Computed values

Formula, Space group, System, Functional, Result
Be₂Si₂P₃Sb, C2, -, N12, bulk modulus B0 96 GPa
Sr-Pt-Zn compound Sr₂PtZn, R3m, -, PBEsol, θD from elastic constants 143.5 K
hafnium niobium vanadium nitride (HfNbVN₃), P312, -, r2SCAN, volume per atom 10.8 Å³/atom
SiGe₉, I-4m2, "ε = +1.6% along [110], all other strain components zero", HSE06, lowest optical phonon frequency at Γ (imaginary shown as negative) 67.33 cm-1